Computed values

| Crystal | Symmetry | Case | Method | Remark | Result |
|---|---|---|---|---|---|
| gamma2-Mn5Al8 | - | - | HSE06 | - | DOS within ~0.4 eV of EF 0.366 states/eV per atom; spin polarization near the Fermi level -23.57 %; largest local spin magnetic moment μ_spin 3.659 μB |
| HgZnSe2 | I-42d, No. 122 | (110) face, 8.3 Å film | HSE06 | - | nearest-neighbor distance averaged over all atoms 2.469 Å; film thickness t from the outermost nuclear positions 6.925 Å; separation of the closest pair of atoms 2.394 Å |
| MgH6Cu3O6Cl2 | P-3m1 | F substituting for O, 1 in 18 | HSEsol | - | theoretical largest energy gap near the Fermi level 1.515 eV; theoretical energy separation between the highest filled and lowest empty states 1.515 eV; net spin magnetic moment per cell 8 μB; largest local spin magnetic moment μ_spin 0.765 μB |
| HfNb2Se6 | - | Sb incorporated on the Nb sublattice (Sb_Nb) in a sheet, 1 in 6 | vdW-DF3-opt2 | doubtful: it includes the strain energy of another functional's geometry | ΔE_sub 2.17 eV |